RuCoNiCu$_{2}$Al$_{5}$ (Amm2) by SevenNet-l3i5 (machine-learned potential) => formation energy from the elements -0.53 eV per atom
IrCo3Ni (R3m) by BEEF-vdW (remark: doubtful: it includes the strain energy of another functional's geometry) => formation energy from the elements 0.09 eV per atom
MnFe$_{3}$Ni$_{3}$ (R3m) by r²SCAN+rVV10 (remark: doubtful: it includes the strain energy of another functional's geometry) => formation energy from the elements 0.07 eV per atom
K2PdF3Br (Amm2) by r2SCAN meta-GGA => formation energy from the elements -2.15 eV per atom
BaSr$_{3}$O$_{3}$ (R3m) by N12 => formation energy from the elements -2.04 eV per atom
AgCu$_{2}$PSe$_{4}$ (I$\bar{4}$2m) by MS0 (remark: doubtful: it includes the strain energy of another functional's geometry) => formation energy from the elements -0.11 eV per atom
Ag$_{2}$AlGaSe$_{4}$ (Pc) by r2SCAN meta-GGA => formation energy from the elements -0.64 eV per atom
HfPd$_{4}$Zn$_{5}$ (P4/mmm) by N12 (remark: doubtful: it includes the strain energy of another functional's geometry) => formation energy from the elements -0.50 eV per atom
CsRbAuP (Ama2) by BLYP => formation energy from the elements -0.59 eV per atom
stannite Cu2HgSiTe4 (I-42m) by GGA-PBEsol => formation energy from the elements -0.06 eV per atom
Cu$_{2}$MoSe$_{4}$ (P$\bar{4}$2m), 2D sheet, 1-layer slab by optPBE-vdW (remark: doubtful: it includes the strain energy of another functional's geometry) => formation energy from the elements -0.24 eV per atom
Hf$_{3}$TiIn (Cmcm) by TM (remark: doubtful: it includes the strain energy of another functional's geometry) => formation energy from the elements -0.10 eV per atom
Rb$_{2}$Cu$_{2}$Mn$_{2}$TeS$_{3}$ (C2) by PET-OMat-S (machine-learned potential) (remark: not the ground state) => formation energy from the elements -0.66 eV per atom
Nb4CrFeB4 (P4/m) by DFT-LDA => formation energy from the elements -0.67 eV per atom
BaPd$_{2}$InAl (P4/nmm) by DFT-LDA (remark: doubtful: it includes the strain energy of another functional's geometry) => formation energy from the elements -0.66 eV per atom
K$_{3}$MoO$_{3}$F$_{3}$ (R3) by DFT-LDA (remark: doubtful: it includes the strain energy of another functional's geometry) => formation energy from the elements -2.72 eV per atom
ordered Nb$_{3}$Te$_{0.5}$S$_{0.5}$ (Pm$\bar{3}$) by RPA@r²SCAN => formation energy from the elements -0.21 eV per atom
Bi$_{2}$Ge$_{3}$O$_{9}$ (P6$_{3}$/m) by DFT-LDA (remark: doubtful: it includes the strain energy of another functional's geometry) => formation energy from the elements -1.77 eV per atom
BiSbSe$_{3}$ (Cm) by BLYP+D3 (remark: doubtful: it includes the strain energy of another functional's geometry) => formation energy from the elements -0.31 eV per atom
BeZnGe$_{2}$N$_{4}$ (Ama2) by r2SCAN meta-GGA (remark: doubtful: two programs disagree under PBEsol) => formation energy from the elements -0.48 eV per atom
ordered Cd$_{0.75}$Zn$_{0.25}$Se (I$\bar{4}$2m) by rMS-RPBEl => formation energy from the elements -0.57 eV per atom
La$_{2}$BiSbO$_{8}$ (C2) by GGA-PBEsol => formation energy from the elements -2.26 eV per atom
LuCo$_{2}$Ge$_{2}$ (I4/mmm) by HSE06 hybrid DFT (remark: doubtful: it includes the strain energy of another functional's geometry) => formation energy from the elements -0.42 eV per atom
Pt10CuAg (Cm) by r2SCAN meta-GGA => formation energy from the elements 0.03 eV per atom